Simulation summary

1. bare Mo(110) versus amorphous HfO2 with 6.7 OH per nm², initial uptake of MoOF4 with no inhibitor, precursor at 10 Pa: transition-state theory on rev-vdW-DF2//r2SCAN+rVV10 (no better than guessing on published processes) (remark: this method missed its lab check on sticking probabilities; first steps on ideal surfaces, not a film's selectivity; one patch of a glass that a learned potential made; this approach missed its lab check on selectivity; uptake on HfO2 may be too high; uptake on Mo(110) may be too high) log10 of the uptake selectivity for Mo(110) over HfO2 (ratio of rates) at 250 °C 0.0, log10 of the uptake selectivity for Mo(110) over HfO2 (ratio of rates) at 400 °C 0.0, log10 of the uptake selectivity for Mo(110) over HfO2 (ratio of rates) at 550 °C 0.0